First-principles data

Q: What does HSE06-D3(BJ)//r2SCAN+rVV10 give for the reaction Zn* + 2 F* + SiCl4(g) → Zn vacancy + ZnFCl(g) + SiFCl3(g) at a top Zn atom (originally bonded to 4 F and 1 O) on fluorinated hexagonal wurtzite (P6_3mc) ZnO(10-10) with 11.9 F/nm² (periodic surface cell, 1.34 nm² in area) (remark: r2SCAN+rVV10 missed its lab check on which materials etch; the surface is metastable, as it has a lower form)?
A: The overall reaction energy, normalized per atom removed is 1.43 eV.

Task: estimate the ωB97M-V//r2SCAN+rVV10 result for the reaction Al* + 3 F* + H2(g) → Al vacancy + AlHF2(g) + HF(g) at a top Al atom (originally bonded to 3 F and 3 O) on (0001) surface of fluorinated α-Al2O3, 10.2 F atoms/nm² (rebuilt surface, 1.37 nm² simulation cell) (remark: r2SCAN+rVV10 missed its lab check on which materials etch; the starting site has a lower form; the surface has many rebuilt forms, and lower ones may exist).
Answer: overall reaction energy, normalized per atom removed 6.09 eV

Task: estimate the rev-vdW-DF2//r2SCAN+rVV10 result for the reaction Zr* + 4 F* + 4 Al(CH3)3(g) → Zr vacancy + Zr(CH3)4(g) + 4 AlF(CH3)2(g) at a top Zr atom (originally bonded to 6 F) on β-ZrF4(-111) (1.80 nm² cell) (remark: r2SCAN+rVV10 missed its lab check on which materials etch).
Answer: overall reaction energy, normalized per atom removed 3.43 eV

Q: What does HSE06-D3(BJ)//r2SCAN+rVV10 give for the etch reaction NiCl2(s) + NMe3(g) → NiCl2(NMe3)(g) of bulk NiCl2 crystal (space group R-3m) (remark: only r2SCAN+rVV10 has a lab check's verdict)?
A: The overall reaction energy, normalized per atom removed is 1.17 eV.

Task: estimate the rev-vdW-DF2//r2SCAN+rVV10 result for the reaction Ga* + 3 F* + 3 CH4(g) → Ga vacancy + Ga(CH3)3(g) + 3 HF(g) at a top Ga atom (originally bonded to 3 F and 2 O) on fluorinated β-Ga2O3(010) with 11.6 F/nm² (periodic surface cell, 1.37 nm² in area) (remark: r2SCAN+rVV10 missed its lab check on which materials etch; the surface is metastable, as it has a lower form).
Answer: overall reaction energy, normalized per atom removed 6.82 eV

Q: What does ωB97M-V//r2SCAN+rVV10 give for the reaction Al* + 3 F* + 3 Hhfac(g) → Al vacancy + Al(hfac)3(g) + 3 HF(g) at a top Al atom (originally bonded to 5 F) on α-AlF3(01-12), five-coordinated site (periodic surface cell, 1.92 nm² in area) (remark: r2SCAN+rVV10 missed its lab check on which materials etch)?
A: The overall reaction energy, normalized per atom removed is 3.88 eV.

Q: What does rev-vdW-DF2//r2SCAN+rVV10 give for the reaction Y* + 3 F* + Sn(acac)2(g) → Y vacancy + YF2(acac)(g) + SnF(acac)(g) at a top Y atom (originally bonded to 3 O and 3 F) on fluorinated Y2O3(111) surface of the bixbyite phase at a F coverage of 3.1 nm⁻² (periodic surface cell, 1.94 nm² in area) (remark: r2SCAN+rVV10 missed its lab check on which materials etch)?
A: The overall reaction energy, normalized per atom removed is 6.86 eV.

Task: estimate the r2SCAN+rVV10 result for the etch reaction LaCl3(s) + 3 Hhfac(g) → La(hfac)3(g) + 3 HCl(g) of bulk LaCl3 (space group P63/m).
Answer: overall reaction energy, normalized per atom removed 2.16 eV